Computed values

formula & space group & system & functional & remark & result \\
\hline
α-Al$_2$O$_3$ & - & aluminum–oxygen divacancy, in its lowest form at each charge & HSEsol & the supercell may bias an open shell's anisotropy; not checked against measurements & slope of the formation energy with tensile biaxial strain in the (001) plane (charge 0) -72 meV/%; slope of the formation energy with tensile strain under uniaxial stress along [100] (charge 0, minimum over orientations) -74 meV/%; slope of the formation energy with tensile strain under uniaxial stress along [100] (charge 0, maximum over orientations) 18 meV/% \\
beta-Ga$_2$O$_3$ & #12 & calcium-on-gallium substitution, in its lowest form at each charge & DFT-HSE06 & the supercell may bias an open shell's anisotropy; not checked against measurements & slope of the formation energy with tensile biaxial strain in the (001) plane (charge +1, Fermi level at the valence band top) -314 meV/%; slope of the formation energy with tensile strain under uniaxial stress along [100] (charge +1, Fermi level at the valence band top) -92 meV/% \\
monoclinic ZrO2 & P21/c & Ge on Zr's site next to a vacancy of O, in its lowest form at each charge & DFT-HSE06 & the supercell may bias an open shell's anisotropy; not checked against measurements & slope of the formation energy with tensile biaxial strain in the (001) plane (charge -1, Fermi level at the valence band top) -75 meV/%; slope of the formation energy with tensile strain under uniaxial stress along [100] (charge -1, Fermi level at the valence band top) -67 meV/% \\
HfZrO$_4$ & #7 & magnesium-on-hafnium substitution neighboring a nitrogen-on-oxygen substitution, an ordered alloy, in its lowest form at each charge & DFT-r2SCAN & the supercell may bias an open shell's anisotropy; not checked against measurements & slope of the formation energy with tensile biaxial strain in the (001) plane (charge +2, Fermi level at the valence band top) -53 meV/%; slope of the formation energy with tensile strain under uniaxial stress along [100] (charge +2, Fermi level at the valence band top) -12 meV/% \\
MgO & Fm-3m & C on O's site, in its lowest form at each charge & DFT-HSE06 & the supercell may bias an open shell's anisotropy; not checked against measurements & slope of the formation energy with tensile biaxial strain in the (001) plane (charge -1, Fermi level at the valence band top) -139 meV/%; slope of the formation energy with tensile strain under uniaxial stress along [110] (charge -1, Fermi level at the valence band top, minimum over orientations) -87 meV/%; slope of the formation energy with tensile strain under uniaxial stress along [110] (charge -1, Fermi level at the valence band top, maximum over orientations) -45 meV/% \\
monoclinic HfO$_2$ & #14 & mercury-on-hafnium substitution, in its lowest form at each charge & DFT-HSE06 & the supercell may bias an open shell's anisotropy; not checked against measurements & slope of the formation energy with tensile biaxial strain in the (001) plane (charge -1, Fermi level at the valence band top) -191 meV/%; slope of the formation energy with tensile strain under uniaxial stress along [100] (charge -1, Fermi level at the valence band top) -97 meV/% \\
beta-Si$_3$N$_4$ & - & mercury-on-silicon substitution, in its lowest form at each charge & DD-r2SCAN & the supercell may bias an open shell's anisotropy; not checked against measurements & slope of the formation energy with tensile biaxial strain in the (001) plane (charge -1, Fermi level at the valence band top) -354 meV/%; slope of the formation energy with tensile strain under uniaxial stress along [100] (charge -1, Fermi level at the valence band top, minimum over orientations) -185 meV/%; slope of the formation energy with tensile strain under uniaxial stress along [100] (charge -1, Fermi level at the valence band top, maximum over orientations) -19 meV/% \\
Si$_2$N$_2$O & #36 & boron-on-silicon substitution neighboring the hydrogen interstitial, in its lowest form at each charge & HSEsol & the supercell may bias an open shell's anisotropy; not checked against measurements & slope of the formation energy with tensile biaxial strain in the (001) plane (charge +1, Fermi level at the valence band top) 232 meV/%; slope of the formation energy with tensile strain under uniaxial stress along [100] (charge +1, Fermi level at the valence band top) 93 meV/% \\